DFT results

## Si (silicon), Se–vacancy pair (Va_Si–Se_Si), charge 0, spin 1, about C3v symmetry, nucleus: Si with 4 Si at 2.36 Å, 3.96 Å from the atom with the most spin, mean of 3 alike
HSE results
remark: the ground state is unsure; the isotropic part lacks core polarization
²⁹Si a_iso: -10.0 MHz
b(²⁹Si) (A∥ = a + 2b): -1.58 MHz